Relaxed structures from a DFT study of interstitial B at the coincidence interface of Al3Sc(111) with Si-terminated 3C-SiC(111)

They can include metastable forms and reference structures, such as a clean host or a free molecule. Learned potentials proposed many of the starting structures, and made any amorphous part.

A periodic cell (Al72BC52Sc24Si52), relaxed in r2SCAN with the first 42 atoms held:
201
Lattice="11.5584 0 0 -5.7792 10.0099 0 -5.7792 3.3366 24.418" pbc="T T T"
Si -1.353 5.386 20.948
Si -3.546 7.731 20.938
Si -0.467 8.432 20.938
Si -5.741 10.021 20.948
Si -2.613 10.748 20.938
Si 0.468 11.504 20.948
Si 0.934 3.042 20.951
Si 4.047 3.822 20.981
Si -4.425 4.646 20.951
Si 1.764 6.127 20.981
Si -6.657 6.952 20.981
Si 2.645 9.213 20.951
Si -7.988 12.307 20.989
C -3.136 5.917 21.523
C -0.034 6.62 21.521
C -5.331 8.262 21.521
C -2.209 8.97 21.458
C 0.899 9.693 21.523
C -4.389 11.3 21.523
C -1.26 12.028 21.521
C -0.912 3.6 21.637
C 2.263 4.311 21.634
C -6.189 5.163 21.634
C 3.079 7.427 21.634
C -7.508 10.533 21.637
C -9.764 12.778 21.637
Sc -5.177 3.928 23.545
Al -2.055 3.921 23.535
Sc 0.688 4.052 23.545
Al -0.542 6.639 23.52
Al -5.061 8.692 23.52
Sc -7.916 8.92 23.545
Al -6.658 11.362 23.535
Al -9.471 11.628 23.535
Al -1.023 11.58 23.52
Al 3.391 4.073 23.639
Al -6.547 6.259 23.639
Al -3.393 6.317 23.55
Al 2.309 6.569 23.639
Al 0.681 9.271 23.55
Al -3.914 11.323 23.55
Sc -2.209 8.97 23.655
Al 5.037 1.491 1.448
Al -5.132 8.986 1.448
Al -0.748 1.422 1.517
Al 2.143 1.419 1.455
Al 7.852 1.473 1.516
Sc 0.723 3.889 1.462
Al -2.182 4.014 1.517
Al 3.619 3.971 1.516
Sc 6.505 4.052 1.46
Al -0.761 6.445 1.452
Al 2.095 6.431 1.52
Al -3.624 6.516 1.457
Al 4.988 6.52 1.516
Sc -2.21 8.977 1.492
Al 0.624 8.986 1.46
Sc 3.474 8.978 1.46
Al 0.683 2.296 3.839
Sc 3.572 2.297 3.815
Al 6.457 2.316 3.848
Sc 9.346 2.311 3.801
Al 7.907 4.828 3.838
Al -2.217 7.311 3.85
Sc 0.661 7.312 3.83
Sc 6.456 7.336 3.821
Al -3.663 9.82 3.848
Al -0.766 9.818 3.85
Al 2.104 9.818 3.845
Al -0.761 4.808 3.851
Al 2.127 4.803 3.858
Al 5.012 4.826 3.857
Al 3.552 7.312 3.861
Al 4.993 9.814 3.851
Al 4.992 3.134 6.2
Al 7.895 3.139 6.155
Al -0.77 3.167 6.171
Al 2.116 3.164 6.206
Al 6.436 5.648 6.183
Sc -2.246 5.672 6.236
Al 0.664 5.665 6.226
Al -0.787 8.144 6.221
Al 2.137 8.144 6.22
Al -3.689 8.16 6.226
Al 5.026 8.16 6.226
Sc 0.663 10.631 6.242
Sc -5.086 10.668 6.223
Al -2.215 10.66 6.213
Al 3.57 10.653 6.172
Sc 3.56 5.648 6.254
Al 7.903 1.432 8.508
Al -0.748 1.529 8.499
Al -2.238 3.987 8.486
Al 5.005 1.438 8.616
Al 2.135 1.538 8.628
Sc 6.437 3.894 8.551
Al 3.535 3.965 8.602
Sc 0.634 4.051 8.575
Al -0.823 6.499 8.628
Al 2.13 6.496 8.648
Al 4.971 6.523 8.62
Al 0.688 8.942 8.633
Sc -2.226 9.002 8.568
Sc 3.614 9.019 8.577
Al -5.091 9.072 8.63
Al -3.694 6.535 8.664
B 6.378 5.745 9.926
Sc -2.233 2.338 10.691
Al -0.995 4.877 10.923
Al 2.166 4.906 10.934
Al -6.492 10.053 10.935
Al 6.506 2.137 10.957
Sc 3.651 2.34 11.01
Al 0.65 2.51 10.999
Al 4.916 4.771 11.014
Sc 0.613 7.25 11.024
Al -2.301 7.393 10.991
Al 3.552 7.355 11.012
Al -0.7 9.756 10.962
Al 2.226 9.781 11.003
Al -3.589 9.995 10.96
Al -3.78 4.699 11.054
Sc -5.151 7.617 11.223
Si -2.204 2.288 13.399
Si 4.012 3.845 13.445
Si -1.265 5.335 13.445
Si 1.815 6.121 13.434
Si -3.432 7.631 13.448
Si -0.428 8.53 13.431
Si -5.804 9.961 13.431
Si -2.714 10.722 13.425
Si 0.892 3.019 13.454
Si -4.391 4.59 13.468
Si 4.851 6.885 13.454
Si 2.658 9.25 13.453
Si 0.462 11.573 13.461
C 4.426 2.028 14.018
C 0.037 6.685 14.006
C -5.293 8.145 13.97
C 7.568 2.813 14.113
C -0.85 3.564 14.107
C 2.236 4.335 14.067
C 5.349 5.111 14.067
C -3.035 5.861 14.088
C 3.112 7.426 14.075
C -2.198 8.968 14.072
C 0.892 9.778 14.084
C -7.55 10.485 14.099
C -4.463 11.231 14.074
Si 0.03 6.675 15.94
Si -5.305 8.168 15.926
Si -1.341 12.044 15.945
Si -3.985 2.801 15.976
Si -0.871 3.573 15.972
Si 2.232 4.35 15.964
Si 5.346 5.105 15.965
Si -3.07 5.868 15.969
Si 3.131 7.425 15.969
Si -2.202 8.967 15.962
Si 0.906 9.756 15.971
Si -7.538 10.502 15.968
Si -4.45 11.26 15.962
C -3.989 9.464 16.542
C 2.667 2.55 16.557
C 5.778 3.309 16.565
C -2.65 4.079 16.584
C 0.461 4.877 16.564
C 3.571 5.627 16.574
C -4.868 6.383 16.551
C -1.75 7.171 16.551
C 1.359 7.949 16.561
C -7.077 8.695 16.555
C -0.879 10.256 16.554
C 2.247 11.017 16.582
C -6.211 11.789 16.58
Si -1.764 7.171 18.446
Si -3.985 9.48 18.442
Si -0.873 10.248 18.448
Si 2.682 2.551 18.457
Si 5.787 3.304 18.46
Si -2.654 4.082 18.466
Si 0.45 4.875 18.459
Si 3.572 5.629 18.471
Si -4.876 6.401 18.455
Si 1.35 7.938 18.46
Si -7.077 8.71 18.456
Si 2.248 11.019 18.465
Si -6.213 11.795 18.464
C -3.551 7.682 19.034
C -0.423 8.446 19.037
C -2.649 10.772 19.034
C 0.893 3.084 19.064
C 4.018 3.837 19.081
C -4.442 4.585 19.064
C -1.337 5.368 19.055
C 1.796 6.14 19.082
C -6.656 6.914 19.08
C 2.707 9.222 19.064
C -5.759 10.012 19.053
C 0.476 11.521 19.055
C -7.986 12.303 19.092

A periodic cell (Al72BC52Sc24Si52), relaxed in r2SCAN with the first 42 atoms held:
201
Lattice="11.5584 0 0 -5.7792 10.0099 0 -5.7792 3.3366 24.418" pbc="T T T"
Si -1.353 5.386 20.948
Si -3.546 7.731 20.938
Si -0.467 8.432 20.938
Si -5.741 10.021 20.948
Si -2.613 10.748 20.938
Si 0.468 11.504 20.948
Si 0.934 3.042 20.951
Si 4.047 3.822 20.981
Si -4.425 4.646 20.951
Si 1.764 6.127 20.981
Si -6.657 6.952 20.981
Si 2.645 9.213 20.951
Si -7.988 12.307 20.989
C -3.136 5.917 21.523
C -0.034 6.62 21.521
C -5.331 8.262 21.521
C -2.209 8.97 21.458
C 0.899 9.693 21.523
C -4.389 11.3 21.523
C -1.26 12.028 21.521
C -0.912 3.6 21.637
C 2.263 4.311 21.634
C -6.189 5.163 21.634
C 3.079 7.427 21.634
C -7.508 10.533 21.637
C -9.764 12.778 21.637
Sc -5.177 3.928 23.545
Al -2.055 3.921 23.535
Sc 0.688 4.052 23.545
Al -0.542 6.639 23.52
Al -5.061 8.692 23.52
Sc -7.916 8.92 23.545
Al -6.658 11.362 23.535
Al -9.471 11.628 23.535
Al -1.023 11.58 23.52
Al 3.391 4.073 23.639
Al -6.547 6.259 23.639
Al -3.393 6.317 23.55
Al 2.309 6.569 23.639
Al 0.681 9.271 23.55
Al -3.914 11.323 23.55
Sc -2.209 8.97 23.655
Al 5.054 1.488 1.447
Al -0.742 6.44 1.449
Al -5.113 8.983 1.446
Al -0.728 1.418 1.513
Al 2.161 1.416 1.452
Al 7.87 1.471 1.512
Sc 0.742 3.885 1.458
Al -2.164 4.01 1.513
Al 3.636 3.968 1.515
Sc 6.525 4.052 1.451
Al 2.115 6.426 1.524
Al -3.604 6.513 1.453
Al 5.003 6.518 1.51
Sc -2.193 8.973 1.49
Al 0.642 8.981 1.461
Sc 3.49 8.976 1.458
Al 0.719 2.287 3.839
Sc 3.606 2.288 3.812
Al 6.493 2.31 3.833
Sc 9.385 2.298 3.792
Al -0.725 4.795 3.848
Al 5.041 4.823 3.842
Al 7.949 4.824 3.825
Al -2.179 7.305 3.847
Sc 0.69 7.301 3.832
Sc 6.492 7.331 3.806
Al -3.629 9.812 3.846
Al 2.135 9.806 3.84
Al 5.03 9.804 3.846
Al 2.165 4.792 3.862
Al 3.581 7.304 3.859
Al -0.735 9.81 3.851
Al 7.97 3.118 6.118
Al -0.713 3.144 6.168
Al 2.186 3.131 6.221
Al 5.062 3.136 6.15
Al 0.726 5.637 6.227
Sc -2.184 5.658 6.235
Al 6.494 5.671 6.152
Al -0.727 8.148 6.225
Al 2.169 8.132 6.215
Al 5.058 8.149 6.206
Al -3.614 8.159 6.21
Sc 0.716 10.63 6.236
Al 3.62 10.634 6.163
Sc -5.039 10.65 6.226
Al -2.171 10.668 6.227
Sc 3.619 5.636 6.267
Sc 6.572 3.97 8.411
Al 7.986 1.429 8.489
Al -0.69 1.487 8.51
Al -2.162 3.982 8.503
Al 5.071 1.435 8.614
Sc 0.702 4.006 8.574
Al 3.613 3.972 8.64
Al -3.644 6.499 8.619
Al -0.742 6.482 8.617
Al 2.18 6.472 8.639
Al 5.074 6.494 8.604
Al -5.035 9.001 8.618
Sc -2.165 8.981 8.578
Sc 3.663 8.978 8.565
Al 2.169 1.492 8.671
Al 0.748 8.956 8.664
B 5.08 3.098 9.867
Sc -2.169 2.299 10.701
Al -0.888 4.811 10.939
Al -6.422 9.931 10.944
Al 6.61 2.145 10.959
Al 0.683 2.426 10.998
Al -3.708 4.729 10.958
Al 2.127 4.84 11.021
Al 4.997 4.825 11.03
Sc 0.663 7.219 11.027
Al 3.628 7.24 10.951
Al -2.289 7.277 10.955
Sc -5.119 7.36 11.004
Al -0.695 9.662 11.008
Al 2.277 9.736 10.977
Al -3.594 9.856 10.979
Sc 3.651 2.227 11.325
Si -2.233 2.287 13.397
Si -4.424 4.599 13.446
Si -1.289 5.345 13.441
Si 1.796 6.134 13.449
Si 4.867 6.915 13.434
Si -3.497 7.643 13.426
Si -0.45 8.528 13.435
Si 2.63 9.256 13.449
Si 0.423 11.579 13.439
Si 0.879 3.021 13.46
Si 3.984 3.907 13.485
Si -5.838 9.968 13.451
Si -2.769 10.672 13.465
C 4.373 2.04 13.985
C 0.014 6.691 14.012
C -5.319 8.169 14.018
C 7.536 2.822 14.099
C -0.873 3.57 14.1
C 2.209 4.351 14.091
C 5.341 5.134 14.08
C -3.071 5.867 14.064
C 3.103 7.434 14.066
C -2.227 8.945 14.083
C 0.864 9.786 14.081
C -7.583 10.491 14.106
C -4.497 11.231 14.094
Si 0.013 6.678 15.944
Si -5.323 8.177 15.945
Si -1.37 12.049 15.932
Si -4.008 2.806 15.967
Si -0.89 3.578 15.97
Si 2.211 4.358 15.98
Si 5.334 5.115 15.974
Si -3.094 5.871 15.961
Si 3.12 7.432 15.965
Si -2.223 8.959 15.969
Si 0.887 9.762 15.966
Si -7.561 10.506 15.972
Si -4.473 11.264 15.976
C -0.899 10.26 16.546
C 2.648 2.555 16.56
C 5.757 3.31 16.558
C -2.67 4.083 16.577
C 0.442 4.881 16.569
C 3.557 5.634 16.577
C -4.882 6.387 16.561
C -1.768 7.167 16.551
C 1.344 7.954 16.558
C -7.096 8.702 16.565
C -4.003 9.469 16.556
C 2.226 11.024 16.581
C -6.232 11.795 16.584
Si -1.776 7.17 18.447
Si -3.993 9.484 18.449
Si -0.883 10.251 18.444
Si 2.674 2.553 18.46
Si 5.775 3.304 18.457
Si -2.666 4.084 18.463
Si 0.438 4.878 18.463
Si 3.563 5.634 18.473
Si -4.884 6.402 18.46
Si 1.341 7.941 18.457
Si -7.089 8.714 18.46
Si 2.236 11.023 18.464
Si -6.225 11.799 18.467
C -3.558 7.684 19.037
C -0.432 8.448 19.033
C -2.656 10.775 19.036
C 0.885 3.086 19.066
C 4.01 3.839 19.081
C -4.452 4.585 19.063
C -1.347 5.368 19.056
C 1.787 6.143 19.082
C -6.664 6.917 19.082
C 2.697 9.226 19.064
C -5.768 10.016 19.056
C 0.466 11.522 19.054
C -7.996 12.306 19.092

A periodic cell (Al72BC52Sc24Si52), relaxed in r2SCAN with the first 42 atoms held:
201
Lattice="11.5584 0 0 -5.7792 10.0099 0 -5.7792 3.3366 24.418" pbc="T T T"
Si -1.353 5.386 20.948
Si -3.546 7.731 20.938
Si -0.467 8.432 20.938
Si -5.741 10.021 20.948
Si -2.613 10.748 20.938
Si 0.468 11.504 20.948
Si 0.934 3.042 20.951
Si 4.047 3.822 20.981
Si -4.425 4.646 20.951
Si 1.764 6.127 20.981
Si -6.657 6.952 20.981
Si 2.645 9.213 20.951
Si -7.988 12.307 20.989
C -3.136 5.917 21.523
C -0.034 6.62 21.521
C -5.331 8.262 21.521
C -2.209 8.97 21.458
C 0.899 9.693 21.523
C -4.389 11.3 21.523
C -1.26 12.028 21.521
C -0.912 3.6 21.637
C 2.263 4.311 21.634
C -6.189 5.163 21.634
C 3.079 7.427 21.634
C -7.508 10.533 21.637
C -9.764 12.778 21.637
Sc -5.177 3.928 23.545
Al -2.055 3.921 23.535
Sc 0.688 4.052 23.545
Al -0.542 6.639 23.52
Al -5.061 8.692 23.52
Sc -7.916 8.92 23.545
Al -6.658 11.362 23.535
Al -9.471 11.628 23.535
Al -1.023 11.58 23.52
Al 3.391 4.073 23.639
Al -6.547 6.259 23.639
Al -3.393 6.317 23.55
Al 2.309 6.569 23.639
Al 0.681 9.271 23.55
Al -3.914 11.323 23.55
Sc -2.209 8.97 23.655
Al 2.155 1.391 1.442
Al 5.048 1.461 1.446
Al -0.751 6.414 1.443
Al -3.611 6.484 1.448
Sc 3.48 8.949 1.45
Al -5.124 8.953 1.429
Al -0.74 1.395 1.506
Al 7.859 1.445 1.515
Sc 0.734 3.862 1.457
Al 3.631 3.938 1.505
Al -2.172 3.98 1.513
Sc 6.516 4.021 1.459
Al 2.105 6.4 1.512
Al 4.995 6.488 1.508
Sc -2.2 8.946 1.48
Al 0.634 8.957 1.453
Al 0.705 2.242 3.817
Sc 3.594 2.243 3.804
Al 6.475 2.267 3.844
Sc 9.367 2.251 3.801
Al -0.74 4.745 3.842
Al 2.148 4.746 3.848
Al 5.03 4.768 3.848
Al 7.931 4.767 3.831
Sc 0.676 7.245 3.811
Al -2.192 7.251 3.83
Al 3.564 7.254 3.845
Sc 6.477 7.272 3.795
Al -3.641 9.757 3.808
Al -0.737 9.764 3.827
Al 2.111 9.761 3.824
Al 5.014 9.75 3.808
Sc -5.062 10.54 6.12
Al 3.587 10.549 6.132
Al -0.73 3.075 6.177
Al 2.136 3.072 6.198
Al 5.026 3.064 6.199
Al 7.921 3.066 6.162
Sc -2.202 5.589 6.209
Al 0.692 5.553 6.229
Sc 3.583 5.575 6.232
Al 6.469 5.57 6.189
Al -3.636 8.061 6.178
Al -0.738 8.063 6.195
Al 2.135 8.058 6.199
Al 5.036 8.06 6.181
Al -2.179 10.562 6.16
Sc 0.695 10.558 6.229
Al -0.714 1.355 8.389
Al 2.18 1.382 8.478
Al 7.956 1.37 8.522
Sc 6.469 3.848 8.535
Al -2.22 3.917 8.475
Al -5.054 8.9 8.534
Sc -2.18 8.904 8.519
Sc 3.635 8.896 8.53
Al 5.04 1.38 8.602
Al 3.598 3.908 8.572
Al -3.655 6.399 8.61
Al -0.754 6.427 8.588
Al 2.129 6.423 8.595
Al 5.047 6.4 8.586
Al 0.724 8.884 8.626
Sc 0.686 3.862 8.675
B 0.679 1.6 10.053
Sc -2.035 2.266 10.674
Al -3.706 9.915 10.838
Al 6.563 2.107 10.943
Sc 3.555 2.29 10.924
Al 5.046 4.731 10.92
Al -1.137 4.95 10.921
Al 2.373 4.971 10.936
Al -2.323 7.346 10.946
Al 3.675 7.276 10.937
Al -0.701 9.704 10.931
Al -6.335 9.913 10.868
Al -3.785 4.653 10.99
Sc 0.649 7.21 11.015
Sc -5.109 7.329 10.957
Al 2.305 9.724 10.978
Al 0.641 3.14 11.361
Si -2.204 2.334 13.407
Si 3.99 3.878 13.445
Si 4.872 6.942 13.429
Si -3.495 7.676 13.42
Si -0.442 8.565 13.421
Si -5.824 10.004 13.427
Si -2.741 10.767 13.402
Si 0.453 11.613 13.447
Si -4.408 4.639 13.453
Si -1.301 5.379 13.473
Si 1.823 6.158 13.462
Si 2.649 9.287 13.454
Si 0.88 3.103 13.648
C 4.415 2.064 14.01
C 5.337 5.148 14.05
C 0.024 6.72 14.005
C -5.314 8.2 14.011
C -2.226 9.002 14.044
C 7.563 2.855 14.1
C 2.247 4.392 14.136
C -3.072 5.91 14.085
C 3.117 7.466 14.071
C 0.879 9.813 14.075
C -7.566 10.523 14.102
C -4.479 11.271 14.096
C -0.897 3.625 14.175
Si 0.021 6.703 15.944
Si -5.319 8.2 15.94
Si -2.219 8.992 15.945
Si -1.352 12.069 15.941
Si -3.996 2.831 15.971
Si -0.902 3.613 16.017
Si 2.239 4.39 16.007
Si 5.337 5.134 15.959
Si -3.093 5.902 15.97
Si 3.131 7.456 15.969
Si 0.895 9.783 15.962
Si -7.551 10.531 15.971
Si -4.459 11.28 15.979
C -1.762 7.197 16.545
C -0.89 10.277 16.546
C 2.662 2.574 16.569
C 5.768 3.334 16.56
C -2.678 4.112 16.603
C 0.453 4.908 16.583
C 3.574 5.662 16.592
C -4.883 6.409 16.558
C 1.353 7.975 16.558
C -7.088 8.725 16.567
C -3.996 9.488 16.554
C 2.234 11.045 16.579
C -6.224 11.816 16.592
Si -1.772 7.187 18.443
Si -3.987 9.494 18.448
Si -0.879 10.26 18.443
Si 2.679 2.564 18.464
Si 5.78 3.319 18.458
Si -2.67 4.1 18.477
Si 0.444 4.894 18.47
Si 3.573 5.65 18.481
Si -4.885 6.415 18.458
Si 1.345 7.955 18.458
Si -7.084 8.728 18.461
Si 2.24 11.036 18.463
Si -6.219 11.81 18.471
C -3.556 7.693 19.036
C -0.428 8.458 19.035
C -2.652 10.784 19.038
C 0.889 3.097 19.069
C 4.014 3.85 19.084
C -4.453 4.598 19.07
C -1.345 5.382 19.058
C 1.793 6.155 19.086
C -6.659 6.93 19.087
C 2.701 9.236 19.065
C -5.763 10.025 19.058
C 0.469 11.533 19.053
C -7.994 12.317 19.095

A periodic cell (Al72BC52Sc24Si52), relaxed in r2SCAN with the first 42 atoms held:
201
Lattice="11.5584 0 0 -5.7792 10.0099 0 -5.7792 3.3366 24.418" pbc="T T T"
Si -1.353 5.386 20.948
Si -3.546 7.731 20.938
Si -0.467 8.432 20.938
Si -5.741 10.021 20.948
Si -2.613 10.748 20.938
Si 0.468 11.504 20.948
Si 0.934 3.042 20.951
Si 4.047 3.822 20.981
Si -4.425 4.646 20.951
Si 1.764 6.127 20.981
Si -6.657 6.952 20.981
Si 2.645 9.213 20.951
Si -7.988 12.307 20.989
C -3.136 5.917 21.523
C -0.034 6.62 21.521
C -5.331 8.262 21.521
C -2.209 8.97 21.458
C 0.899 9.693 21.523
C -4.389 11.3 21.523
C -1.26 12.028 21.521
C -0.912 3.6 21.637
C 2.263 4.311 21.634
C -6.189 5.163 21.634
C 3.079 7.427 21.634
C -7.508 10.533 21.637
C -9.764 12.778 21.637
Sc -5.177 3.928 23.545
Al -2.055 3.921 23.535
Sc 0.688 4.052 23.545
Al -0.542 6.639 23.52
Al -5.061 8.692 23.52
Sc -7.916 8.92 23.545
Al -6.658 11.362 23.535
Al -9.471 11.628 23.535
Al -1.023 11.58 23.52
Al 3.391 4.073 23.639
Al -6.547 6.259 23.639
Al -3.393 6.317 23.55
Al 2.309 6.569 23.639
Al 0.681 9.271 23.55
Al -3.914 11.323 23.55
Sc -2.209 8.97 23.655
Al -0.742 1.422 1.523
Al 2.147 1.42 1.462
Al 5.042 1.491 1.453
Al 7.857 1.474 1.523
Sc 0.727 3.89 1.468
Al -2.179 4.013 1.523
Al 3.623 3.972 1.523
Sc 6.51 4.052 1.463
Al -0.755 6.444 1.452
Al 2.103 6.43 1.522
Al -3.619 6.516 1.461
Al 4.991 6.519 1.521
Al -5.127 8.986 1.453
Sc -2.206 8.977 1.496
Al 0.63 8.986 1.462
Sc 3.48 8.979 1.466
Al 0.695 2.293 3.85
Sc 3.586 2.297 3.828
Sc 9.354 2.31 3.818
Al 7.915 4.828 3.845
Sc 0.671 7.311 3.825
Sc 6.466 7.331 3.827
Al 6.466 2.324 3.86
Al -0.752 4.805 3.86
Al 2.143 4.803 3.867
Al 5.021 4.827 3.865
Al -2.205 7.31 3.857
Al 3.56 7.311 3.869
Al -3.654 9.819 3.857
Al -0.754 9.82 3.855
Al 2.111 9.817 3.852
Al 5.008 9.813 3.861
Al 5.013 3.141 6.225
Al 7.898 3.147 6.179
Al -0.761 3.16 6.184
Al 2.137 3.159 6.214
Sc -2.225 5.669 6.243
Al 0.679 5.664 6.22
Al 6.446 5.651 6.212
Al -0.758 8.15 6.222
Al 2.134 8.148 6.219
Al -3.656 8.159 6.223
Al 5.025 8.156 6.225
Sc 0.681 10.637 6.248
Sc -5.069 10.665 6.243
Al -2.195 10.656 6.226
Al 3.585 10.653 6.185
Sc 3.571 5.652 6.272
Al -0.719 1.51 8.509
Al 7.912 1.458 8.521
Al -2.247 4.019 8.509
Al 2.167 1.522 8.626
Al 5.032 1.457 8.627
Sc 6.433 3.939 8.568
Sc 0.65 4.032 8.573
Al 3.563 3.977 8.635
Al -3.707 6.5 8.629
Al -0.775 6.51 8.591
Al 2.119 6.504 8.636
Al 5.016 6.495 8.627
Al -5.075 9.014 8.617
Sc -2.198 8.986 8.587
Al 0.71 8.968 8.65
Sc 3.623 9.013 8.582
Sc -2.168 2.362 10.692
Al -0.963 4.859 10.934
Al -6.445 9.966 10.928
Al 6.554 2.195 10.956
Sc 3.663 2.312 11.036
Al 0.662 2.47 11.026
Al -3.822 4.762 10.977
Al 4.957 4.822 10.96
Al 2.125 4.869 10.954
Sc 0.611 7.242 11.037
Al -2.335 7.297 10.957
Al 3.598 7.299 10.958
Sc -5.154 7.421 11.02
Al -0.69 9.738 10.962
Al 2.283 9.813 11.032
Al -3.607 9.93 10.953
B -1.092 3.265 12.596
Si -2.553 1.944 13.228
Si 4.051 3.867 13.427
Si -4.377 4.598 13.428
Si 1.83 6.131 13.429
Si 4.888 6.888 13.428
Si -3.477 7.646 13.411
Si -0.446 8.556 13.42
Si -5.827 9.957 13.419
Si -2.74 10.71 13.417
Si 0.377 11.558 13.435
Si 1.015 3.055 13.481
Si -1.232 5.452 13.455
Si 2.616 9.172 13.454
C 4.385 2.029 14.017
C 0.06 6.74 14.009
C -5.306 8.164 14.004
C 7.512 2.781 14.091
C -0.701 3.711 14.08
C 2.294 4.362 14.073
C 5.383 5.114 14.066
C -3.03 5.865 14.071
C 3.125 7.398 14.076
C -2.221 8.965 14.065
C 0.869 9.779 14.086
C -7.601 10.425 14.102
C -4.485 11.243 14.075
Si -0.878 3.569 15.938
Si 0.03 6.683 15.942
Si -5.31 8.174 15.934
Si -1.356 12.043 15.944
Si -3.997 2.789 15.967
Si 2.242 4.357 15.97
Si 5.355 5.107 15.961
Si -3.075 5.872 15.958
Si 3.135 7.418 15.97
Si -2.215 8.965 15.955
Si 0.892 9.755 15.97
Si -7.559 10.493 15.973
Si -4.46 11.261 15.963
C 0.454 4.873 16.547
C -1.754 7.171 16.545
C -3.995 9.47 16.545
C 2.659 2.552 16.557
C 5.775 3.306 16.557
C -2.655 4.072 16.555
C 3.578 5.627 16.578
C -4.867 6.385 16.552
C 1.359 7.949 16.56
C -7.085 8.696 16.559
C -0.89 10.255 16.551
C 2.235 11.014 16.581
C -6.227 11.79 16.56
Si -1.768 7.171 18.443
Si -3.987 9.483 18.444
Si -0.878 10.246 18.447
Si 2.679 2.551 18.458
Si 5.785 3.303 18.457
Si -2.655 4.079 18.455
Si 0.445 4.874 18.452
Si 3.574 5.63 18.473
Si -4.875 6.401 18.454
Si 1.349 7.938 18.46
Si -7.081 8.711 18.459
Si 2.241 11.019 18.467
Si -6.22 11.799 18.457
C -1.34 5.366 19.048
C -3.552 7.684 19.032
C -0.425 8.446 19.033
C -5.763 10.016 19.049
C -2.652 10.774 19.033
C 0.889 3.084 19.059
C 4.017 3.836 19.079
C -4.442 4.584 19.058
C 1.793 6.138 19.076
C -6.656 6.915 19.079
C 2.704 9.223 19.064
C 0.472 11.52 19.053
C -7.99 12.303 19.087
